Computed values

When a C atom (bonded to 2 H, N and C; C-N 1.51 Å, C-C 1.52 Å) of intact adsorbed Hf(NEt2)4 on amorphous SiO₂ with a surface fluorine density of 4.1 nm⁻² (coverage 0.69 per nm²) is calculated with r²SCAN ΔSCF on r²SCAN+rVV10 geometries (remark: not checked against measurements; one small patch, and a learned potential made the glass; the surface is metastable, as it has a lower form), the core-level C 1s binding-energy shift (relative to C bonded to 2 H, N and C in gaseous Hf(NEt2)4, a mean over 8 such atoms) is 1.07 eV, the initial-state part of the C 1s shift (relative to C bonded to 2 H, N and C in gaseous Hf(NEt2)4, a mean over 8 such atoms) is 1.71 eV and the final-state (screening) part of the C 1s shift (relative to C bonded to 2 H, N and C in gaseous Hf(NEt2)4, a mean over 8 such atoms) is -0.64 eV.

We ran HSE06 ΔSCF on r²SCAN+rVV10 geometries on a C atom (in C5H16NSi, which has no bond to the surface; bonded to 3 H and N; one of 2 alike) of reacted SiMe3(NMe2) (turned into C5H16NSi (with H from the slab, with no bond to the surface)) on zinc-blende ZnS(110), with one H2S for each top Zn, a third of them split into SH and H (coverage 0.82 per nm²) (remark: not checked against measurements; the surface is metastable, as it has a lower form; other products may be lower) and found that its binding-energy offset of the C 1s XPS peak from that of C bonded to 3 H and one N in gas-phase N-(trimethylsilyl)dimethylamine is 0.61 eV.

When a C atom (bonded to 3 H and Si; one of 3 alike) of intact adsorbed SiMe3(OMe) on ZrO₂(1̄11) (monoclinic, hydroxylated, bridging OH at 4.5 nm⁻²) (coverage 0.75 per nm²) is calculated with r²SCAN ΔSCF on r²SCAN+rVV10 geometries (remark: not checked against measurements; a bond of the surface opens), the C 1s CLS relative to the C bound to 3 H and Si in gas-phase SiMe3(OMe) is -0.26 eV, the initial-state part of the C 1s shift (relative to C bonded to 3 H and Si in gaseous SiMe3(OMe)) is 0.60 eV and the final-state (screening) part of the C 1s shift (relative to C bonded to 3 H and Si in gaseous SiMe3(OMe)) is -0.86 eV.

When a C atom (bonded to 2 H, C and Al; one of 2 alike) of intact adsorbed AlEt3 on bare monoclinic HfO2(001) (coverage 0.95 per nm²) is calculated with r²SCAN ΔSCF on r²SCAN+rVV10 geometries (remark: not checked against measurements; the surface is metastable, as it has a lower form; at best metastable, as a reacted form is lower), the C 1s binding energy shift relative to C bonded to 2 H, C and Al in gas-phase triethylaluminum is -0.64 eV, the C 1s core-level shift, initial-state term, relative to C with 2 H, C and Al neighbors in gaseous Al(C2H5)3 is 0.34 eV and the final-state relaxation contribution to the C 1s XPS shift relative to C bonded to 2 H, C and Al in the gas-phase AlEt3 molecule is -0.98 eV.

We ran PBEsol ΔSCF on r²SCAN+rVV10 geometries on a C atom (bonded to 3 H and N; one of 6 alike) of intact adsorbed HfCp(NMe2)3 on clean Cu(100) (coverage 0.99 per nm²) (remark: not checked against measurements) and found that its ΔBE(C 1s) vs. C bonded to 3 H and N in HfCp(NMe2)3(g) (adsorbate-free surface work function added) is -0.40 eV.

When a C atom (in C4F3; bonded to F and C, and to N of the surface) of reacted hexafluorobutadiene (split into 3 × F (on Al) and C4F3 (on Al and N)) on bare AlN(10-10) (coverage 1.08 per nm²) is calculated with r²SCAN ΔSCF on r²SCAN+rVV10 geometries (remark: not checked against measurements; other products may be lower; less sure, as electrons probably drifted into a level that the hole pulls down), the C 1s binding energy minus that of C bonded to 2 F and C in gaseous C₄F₆ is -2.79 eV and the final-state contribution to the C 1s core-level shift relative to C bonded to 2 F and C in gas-phase C₄F₆ is -1.76 eV.

When a C atom (bonded to O and 2 C, and to Ni of the surface; one of 2 alike) of intact adsorbed hexafluoroacetylacetone (enol) on clean (110) surface of NiAl (coverage 1.08 per nm²) is calculated with RPBE ΔSCF on r²SCAN+rVV10 geometries (remark: not checked against measurements), the core-level C 1s binding-energy shift (relative to C bonded to O and 2 C in gaseous Hhfac, a mean over 2 such atoms, after adding the adsorbate-free surface's work function) is -3.59 eV.

When a C atom (bonded to 3 H and C; one of 2 alike) of intact adsorbed AlMe2(OiPr) on clean (110) surface of GaAs (coverage 0.74 per nm²) is calculated with HSE06 ΔSCF on r²SCAN+rVV10 geometries (remark: not checked against measurements), the C 1s XPS chemical shift vs. C bonded to 3 H and one C in gaseous Me2Al(OiPr) is -0.72 eV.

We ran r²SCAN ΔSCF on r²SCAN+rVV10 geometries on a C atom (in C3H9Si; bonded to 3 H and Si; one of 3 alike) of reacted SiMe3Cl (split into C3H9Si (on Si) and Cl (on Si)) on clean Si(111) 2×2, adatom/rest-atom reconstructed (coverage 0.65 per nm²) (remark: not checked against measurements; the real surface's full reconstruction is left out; other products may be lower) and found that its ΔEB(C 1s) relative to C bound to one Si and 3 H in gaseous (CH3)3SiCl is -1.50 eV, its initial-state term of the C 1s BE shift, ref. C bonded to 3 H and Si in gaseous SiMe3Cl is 0.22 eV and its ΔBE_FS(C 1s) vs. C bonded to 3 H and Si in gas-phase (CH3)3SiCl is -1.72 eV.

When a C atom (bonded to 3 H and C; C-C 1.53 Å) of intact adsorbed ZnEt2 on bare (101̄0) face of beta-Si₃N₄ (coverage 0.76 per nm²) is calculated with HSE06 ΔSCF on r²SCAN+rVV10 geometries (remark: not checked against measurements; at best metastable, as a reacted form is lower), the C 1s core-level shift (CLS) relative to C bonded to 3 H and C in gas-phase ZnEt2 is -1.32 eV.

When a C atom (in C2H5; bonded to 2 H and C, and to Si of the surface) of reacted GaEt3 (split into C4H10Ga (on Ge) and C2H5 (on Si)) on clean p(2×2)-reconstructed Si₀.₅Ge₀.₅(100) surface with asymmetric dimers (coverage 0.82 per nm²) is calculated with HSE06 ΔSCF on r²SCAN+rVV10 geometries (remark: not checked against measurements; one random arrangement of the alloy; other products may be lower), the CLS of C 1s relative to C bonded to 2 H, C and Ga in triethylgallium vapour is -0.67 eV.

We ran PBEsol ΔSCF on r²SCAN+rVV10 geometries on a C atom (bonded to 3 H and C; C-C 1.53 Å) of intact adsorbed tBuNH2 on Ir(111)-(2×2) with 0.25 ML of O in fcc sites (coverage 0.98 per nm²) (remark: not checked against measurements; the hole is probably overscreened in this small cell) and found that its core-level C 1s binding-energy shift (relative to C bonded to 3 H and C in gaseous tBuNH2, 1.53 Å from its heavy neighbour, after adding the adsorbate-free surface's work function) is 0.32 eV.

When a C atom (in a molecule with no bond to the surface; bonded to 2 C; one of 2 alike) of intact adsorbed 3-hexyne on hydroxylated α-Al₂O₃(0001) surface with 15.3 bridging OH groups per nm² (coverage 0.73 per nm²) is calculated with PBEsol ΔSCF on r²SCAN+rVV10 geometries (remark: not checked against measurements), the core-level C 1s binding-energy shift (relative to C bonded to 2 C in gaseous hexyne) is -0.72 eV.

When a C atom (in C2H2; bonded to H and C, and to 3 Ta of the surface; one of 2 alike) of reacted C2H4 (split into C2H2 (on Ta) and 2 × H (on Ta)) on clean Ta(110) (coverage 0.81 per nm²) is calculated with r²SCAN ΔSCF on r²SCAN+rVV10 geometries (remark: not checked against measurements; other products may be lower), the C 1s binding energy shift with respect to C bound to 2 H and another C in gaseous C₂H₄ (adsorbate-free surface's work function added) is -2.53 eV, the C 1s XPS shift, initial-state part (ref. C bonded to 2 H and 1 C in C₂H₄ gas, Φ of adsorbate-free surface added) is 1.34 eV and the C 1s binding-energy shift due to final-state screening (relative to C with bonds to 2 H and C in C₂H₄ vapour, after adding the adsorbate-free surface's work function) is -3.87 eV.

When a C atom (in C2H6ClSi; bonded to 3 H and Si; one of 2 alike) of reacted SiMe2Cl2 (split into C2H6ClSi (on Si and Ti) and Cl (on Ti)) on bare C54-TiSi2(001) (coverage 0.64 per nm²) is calculated with PBEsol ΔSCF on r²SCAN+rVV10 geometries (remark: not checked against measurements; the thin slab distorts; the surface is metastable, as it has a lower form; other products may be lower), the core-level C 1s binding-energy shift (relative to C bonded to 3 H and Si in gaseous SiMe2Cl2, after adding the adsorbate-free surface's work function) is -2.10 eV.

When N on C's site next to Sn on C's site in C in Fd-3m (charge +1, atom: C with 1 N at 1.51 Å and 3 C at 1.51 to 1.57 Å, 1.5 Å from the defect) is calculated with PBEsol ΔSCF on r²SCAN geometries (remark: such values missed their lab check; one k-point can split like atoms by about 0.3 eV), the EB(C 1s) − EB(C 1s, perfect crystal) is 2.19 eV.

When a C atom (bonded to 1 N at 1.62 Å and 4 Si at 1.84 to 1.88 Å; bonded to the added N; 1.7 Å into the 4H-SiC from the interface at the Si face (0001) of 4H-SiC) at a C dangling bond (backed by three Si, a C adatom over a second-layer C) with N in place of the C (charge +2; 0.1 Å into the 4H-SiC from the interface at the Si face (0001) of 4H-SiC) in a stack of SiO₂/4H-SiC structure with polar interfaces is calculated with HSE06 ΔSCF (remark: atoms' shifts narrowly missed their lab check; one small model of the interface), the EB(C 1s) − ⟨EB⟩(C 1s inside defect-free 4H-SiC) is 2.37 eV.

When a C atom (bonded to H and 2 C; one of 5 alike) of intact adsorbed aniline on hydroxylated wurtzite ZnO(0001), with 5.6 bridging OH per nm² (coverage 0.92 per nm²) is calculated with r²SCAN ΔSCF on r²SCAN+rVV10 geometries (remark: not checked against measurements; the slab has an unscreened polarization field; a bond of the surface opens), the core-electron binding-energy shift of C 1s relative to C bonded to H and 2 C in aniline vapour, averaged over 5 such atoms is -1.47 eV, the initial-state part of the C 1s shift (relative to C bonded to H and 2 C in gaseous aniline, a mean over 5 such atoms) is -0.06 eV and the final-state (screening) part of the C 1s shift (relative to C bonded to H and 2 C in gaseous aniline, a mean over 5 such atoms) is -1.41 eV.

When a C atom (in C4H10Ga; bonded to 2 H, C and Ga; one of 2 alike) of reacted GaEt3 (split into C4H10Ga (on Ge) and C2H5 (on Ge)) on p(2×2) asymmetric-dimer reconstruction of clean Ge(100) (coverage 0.78 per nm²) is calculated with r²SCAN ΔSCF on r²SCAN+rVV10 geometries (remark: not checked against measurements; other products may be lower), the CLS of C 1s relative to C bonded to 2 H, C and Ga in triethylgallium vapour is -1.36 eV, the initial-state C 1s shift relative to C bonded to 2 H, C and Ga in triethylgallium vapour is 0.59 eV and the final-state (screening) part of the C 1s shift (relative to C bonded to 2 H, C and Ga in gaseous GaEt3) is -1.95 eV.

We ran PBEsol ΔSCF on r²SCAN+rVV10 geometries on a C atom (in CH3; bonded to 3 H, and to Ti of the surface) of the adsorbed product of the step AlMe2Cl → AlMeCl* + Me* on clean (100) surface of TiN (coverage 0.86 per nm²) (remark: not checked against measurements; the program warned about the relaxation's electronic state; the product may have lower forms) and found that its ΔBE(C 1s) vs. C bonded to 3 H and Al in AlMe2Cl(g) (adsorbate-free surface work function added) is -4.17 eV.

We ran PBEsol ΔSCF on r²SCAN+rVV10 geometries on a C atom (bonded to H and 2 C; one of 3 alike) of intact adsorbed pyridine on hydroxylated hexagonal La2O3(0001), with 10.0 OH per nm² (coverage 0.83 per nm²) (remark: not checked against measurements; one of several forms of this termination; the surface is metastable, as it has a lower form; a little less sure, as it converged slowly) and found that its ΔBE(C 1s) relative to C bonded to H and 2 C in gas-phase pyridine, 3-atom average is -1.04 eV.

When a C atom (bonded to O and 2 C) of intact adsorbed hexafluoroacetylacetone (enol) on clean (100) surface of MgO (coverage 0.71 per nm²) is calculated with r²SCAN ΔSCF on r²SCAN+rVV10 geometries (remark: not checked against measurements; at best metastable, as a reacted form is lower; a bond of the surface opens; less sure, as electrons probably drifted into a level that the hole pulls down), the C 1s BE shift from the C site in an isolated Hhfac molecule coordinated to O and 2 C (adjacent non-hydrogen atoms at 1.31, 1.36 and 1.52 Å) is -3.03 eV and the final-state (screening) part of the C 1s shift (relative to C bonded to O and 2 C in gaseous Hhfac, 1.31, 1.36 and 1.52 Å from its heavy neighbours) is -0.88 eV.

When a C atom (in C3NiO3; bonded to O and Ni, and to 3 W of the surface; one of 2 alike) of the adsorbed product of the step Ni(CO)4 → Ni(CO)3* + CO* on clean W(110) (coverage 0.88 per nm²) is calculated with RPBE ΔSCF on r²SCAN+rVV10 geometries (remark: not checked against measurements; the product may have lower forms), the C 1s BE shift (adsorbate-free surface WF added, ref. C bound to O and Ni in Ni(CO)₄ gas) is -4.34 eV.

We ran HSE06 ΔSCF on r²SCAN+rVV10 geometries on a C atom (in C4H10AlO; bonded to 3 H and C; one of 2 alike) of reacted AlMe2(OiPr) (split into C4H10AlO (on Ga and N) and CH3 (on Ga)) on clean (101̄0) surface of GaN (coverage 1.01 per nm²) (remark: not checked against measurements; other products may be lower) and found that its C 1s XPS chemical shift vs. C bonded to 3 H and one C in gaseous Me2Al(OiPr) is -0.61 eV.